Q: What does r2SCAN give for a single La impurity atom in amorphous BN with sp² bonding (net charge +3, mean of per-cell minimum-energy sites) (remark: the glass is a bond-switching model)?
A: The La Bader charge is 2.11 e and the total spin magnetic moment is 0 μB.